{"compound": "orthorhombic TaScB₂", "space_group": "Pmn2₁", "system": "+1.5% (010) biaxial strain, out-of-plane dimension fixed", "method": "PET-OMat-S (machine-learned potential)", "E_strained − E_unstrained [meV per atom]": 8.081, "mean biaxial stress (tension positive) [GPa]": 6.800}
{"compound": "orthorhombic WMoO₆", "space_group": "Amm2", "system": "(001) in-plane biaxial strain of -1.6%", "method": "PET-OMat-S (machine-learned potential)", "E_strained − E_unstrained [meV per atom]": 7.092, "mean biaxial stress (tension positive) [GPa]": -4.919}
{"compound": "tetragonal AlCu₃", "space_group": "P4/mmm", "system": "-3% axial strain in the [001] direction", "method": "EAM (force field)", "E_strained − E_unstrained [meV per atom]": 2.500, "longitudinal stress in uniaxial tension (+) or compression (−) [GPa]": -2.179}
{"compound": "orthorhombic Pb₃SSe₂", "space_group": "Immm", "system": "(001) in-plane biaxial strain of +2.4%", "method": "DFT-PBE", "E_strained − E_unstrained [meV per atom]": 9.113, "mean biaxial stress (tension positive) [GPa]": 2.020}
{"compound": "HfTi3Si4", "space_group": "P21/m", "system": "+3% biaxial strain in the (001) plane", "method": "MACE-MPA-0 (machine-learned potential)", "E_strained − E_unstrained [meV per atom]": 25.76, "mean biaxial stress (tension positive) [GPa]": 8.465}
{"compound": "orthorhombic Al₈Ni₇Co", "space_group": "Pmmm", "system": "(001) in-plane biaxial strain of +1%", "method": "EAM (force field)", "E_strained − E_unstrained [meV per atom]": 1.098, "mean biaxial stress (tension positive) [GPa]": 1.552}
{"compound": "rhombohedral CrNaSe₂", "space_group": "R3̄m", "system": "[0001], [11̄00] shear strain component = +4.5%", "method": "PET-OMat-S (machine-learned potential)", "E_strained − E_unstrained [meV per atom]": 3.335, "σ_shear [GPa]": 1.146}
{"compound": "HgCdSeTe", "space_group": "Pmm2", "system": "-4.5% biaxial strain in the (010) plane, other dimensions held", "method": "DFT-PBEsol", "E_strained − E_unstrained [meV per atom]": 45.82, "mean biaxial stress (tension positive) [GPa]": -5.565}
{"compound": "NaLaTi2O6", "space_group": "I-42m", "system": "+1.2% biaxial strain in the (100) plane", "method": "DFT-PBEsol", "E_strained − E_unstrained [meV per atom]": 3.445, "mean biaxial stress (tension positive) [GPa]": 4.168}
{"compound": "orthorhombic SnCu₆Si", "space_group": "Pmm2", "system": "+1.2% axial strain in the [010] direction", "method": "PET-OMAD-S (machine-learned potential)", "E_strained − E_unstrained [meV per atom]": 0.331, "longitudinal stress in uniaxial tension (+) or compression (−) [GPa]": 0.715}
{"compound": "orthorhombic AlIn₂AsSb₂", "space_group": "F222", "system": "+3% (001) biaxial strain, out-of-plane dimension fixed", "method": "PET-OMat-S (machine-learned potential)", "E_strained − E_unstrained [meV per atom]": 14.71, "mean biaxial stress (tension positive) [GPa]": 2.881}
{"compound": "TaNbAsP", "space_group": "Imm2", "system": "+1% biaxial strain in the (100) plane", "method": "DFT-PBEsol", "E_strained − E_unstrained [meV per atom]": 3.141, "mean biaxial stress (tension positive) [GPa]": 3.077}
{"compound": "HfZr3C2N2", "space_group": "Cm", "system": "-4.5% biaxial strain in the (001) plane, other dimensions held", "method": "DFT (LDA)", "E_strained − E_unstrained [meV per atom]": 117.5, "mean biaxial stress (tension positive) [GPa]": -38.78}
{"compound": "orthorhombic Pt₄GeSi₃", "space_group": "Pmc2₁", "system": "-2% axial strain in the [010] direction", "method": "PET-OMAD-S (machine-learned potential)", "E_strained − E_unstrained [meV per atom]": 3.596, "longitudinal stress in uniaxial tension (+) or compression (−) [GPa]": -3.730}
{"compound": "rutile GeO₂", "space_group": "P4₂/mnm", "system": "(001) in-plane biaxial strain of +1.5%", "method": "DFT-PBE", "E_strained − E_unstrained [meV per atom]": 3.560, "mean biaxial stress (tension positive) [GPa]": 4.177}
{"compound": "MoSe₂", "system": "two-dimensional (2D) nanosheet, uniaxial strain εyy = +1.2%, y in-plane and ⊥ shortest lattice vector", "method": "DFT (LDA)", "E_strained − E_unstrained [meV per atom]": 1.565, "uniaxial stress (tension positive) [N/m]": 1.349}